Compound; Case; Functional; Remark; Width of a shear domain wall (Frenkel-Kontorova model) [nm]
antiparallel HfS2 bilayer undergoing an interlayer translation from the AbC AcB to the AbC BaC registry; P = 2 GPa along the layer normal, ABC notation starting at the bottom, uppercase for anion sites; r2SCAN+rVV10; this method missed its lab check; 3.57
a parallel bilayer of H-MoTe2 sliding from AbA BcB to AbA CaC stacking; sites lettered from the bottom, anions in capitals; rev-vdW-DF2; "the same calculation in r2SCAN+rVV10 missed its lab check; sensitive to the choice of valence shells"; 3.26
parallel BN bilayer along the Ab Bc → Ab Ca sliding path; strain: +1% biaxial, stacking order: bottom → top, anions: uppercase; r2SCAN+rVV10; this method missed its lab check; 6.71
R-type MoS2 homobilayer switching from AbA BcB to AbA CaC stacking by interlayer sliding; P = 2 GPa along the layer normal, ABC notation starting at the bottom, uppercase for anion sites; LDA; the same calculation in r2SCAN+rVV10 missed its lab check; 2.67
R-type WSe2 homobilayer switching from AbA BcB to AbA CaC stacking by interlayer sliding; P = 1 GPa along the layer normal, ABC notation starting at the bottom, uppercase for anion sites; rev-vdW-DF2; "the same calculation in r2SCAN+rVV10 missed its lab check; sensitive to the choice of valence shells"; 3.44
an antiparallel bilayer of SnSe2 sliding from AbC AcB to AbC BaC stacking; at +2% biaxial strain, sites lettered from the bottom, anions in capitals; optB86b-vdW; "the same calculation in r2SCAN+rVV10 missed its lab check; sensitive to the choice of valence shells"; 2.67
a parallel bilayer of WSi2N4 sliding from AbBcBbA BcCaCcB to AbBcBbA CaAbAaC stacking; sites lettered from the bottom, anions in capitals; r2SCAN+rVV10; this method missed its lab check; 7.34
an antiparallel bilayer of ZrSe2 sliding from AbC AcB to AbC BaC stacking; at +2% biaxial strain, sites lettered from the bottom, anions in capitals; LDA; the same calculation in r2SCAN+rVV10 missed its lab check; 4.44
an antiparallel bilayer of HfSe2 sliding from AbC AcB to AbC BaC stacking; under a vertical pressure of 4 GPa, sites lettered from the bottom, anions in capitals; rev-vdW-DF2; "the same calculation in r2SCAN+rVV10 missed its lab check; sensitive to the choice of valence shells"; 2.64
sliding α-In2Se3 vdW bilayer (inner cation planes fourfold coordinated, initial stacking AcBbA BcCaB, final stacking AcBbA CaAbC); strain: +4% biaxial, stacking order: bottom → top, anions: uppercase; optB86b-vdW; "the same calculation in r2SCAN+rVV10 missed its lab check; sensitive to the choice of valence shells"; 2.78
bilayer of α-In2Se3-type Ga2S3 (fourfold side down) on α-In2Se3-type Ga2S3 (fourfold side up) sliding from AcBbA BcCaB to AcBbA CaAbC stacking; stacking order: bottom → top, anions: uppercase; rev-vdW-DF2; "the same calculation in r2SCAN+rVV10 missed its lab check; sensitive to the choice of valence shells"; 4.06
a parallel bilayer of WS2 sliding from AbA BcB to AbA CaC stacking; at +1% biaxial strain, sites lettered from the bottom, anions in capitals; LDA; the same calculation in r2SCAN+rVV10 missed its lab check; 3.79
bilayer of α-In2Se3-type In2S3 (fourfold side up) on α-In2Se3-type In2S3 (fourfold side down) sliding from AbBcA BaCcB to AbBcA CbAaC stacking; stacking order: bottom → top, anions: uppercase; rev-vdW-DF2; "the same calculation in r2SCAN+rVV10 missed its lab check; a layer's own planes slip at some shifts, so it may keep its form only by symmetry; sensitive to the choice of valence shells"; 3.40
an antiparallel bilayer of PtSe2 sliding from AbC AcB to AbC BaC stacking; under a vertical pressure of 1 GPa, sites lettered from the bottom, anions in capitals; rev-vdW-DF2; "the same calculation in r2SCAN+rVV10 missed its lab check; sensitive to the choice of valence shells"; 2.32
R-type MoSe2 homobilayer switching from AbA BcB to AbA CaC stacking by interlayer sliding; strain: +2% biaxial, stacking order: bottom → top, anions: uppercase; r2SCAN+rVV10; this method missed its lab check; 3.73
bilayer of α-In2Se3-type Ga2Se3 (fourfold side down) on α-In2Se3-type Ga2Se3 (fourfold side up) sliding from AcBbA BcCaB to AcBbA CaAbC stacking; stacking order: bottom → top, anions: uppercase; LDA; the same calculation in r2SCAN+rVV10 missed its lab check; 4.03
parallel bilayer of MoSi2N4 sliding from AbBcBbA BcCaCcB to AbBcBbA CaAbAaC stacking; stacking order: bottom → top, anions: uppercase; optB86b-vdW; "the same calculation in r2SCAN+rVV10 missed its lab check; sensitive to the choice of valence shells"; 7.28
antiparallel PtS2 bilayer undergoing an interlayer translation from the AbC AcB to the AbC BaC registry; strain: -4% biaxial, stacking order: bottom → top, anions: uppercase; r2SCAN+rVV10; this method missed its lab check; 3.53
bilayer of WSSe (Se-W-S from the bottom) on WSSe (S-W-Se from the bottom) sliding from AbA BcB to AbA CaC stacking; stacking order: bottom → top, anions: uppercase; optB86b-vdW; "the same calculation in r2SCAN+rVV10 missed its lab check; sensitive to the choice of valence shells"; 4.44
antiparallel SnS2 bilayer undergoing an interlayer translation from the AbC AcB to the AbC BaC registry; P = 8 GPa along the layer normal, ABC notation starting at the bottom, uppercase for anion sites; r2SCAN+rVV10; this method missed its lab check; 1.71
parallel bilayer InSe sliding from the AbbA BccB to the AbbA CaaC configuration; strain: +1% biaxial, stacking order: bottom → top, anions: uppercase; LDA; the same calculation in r2SCAN+rVV10 missed its lab check; 3.14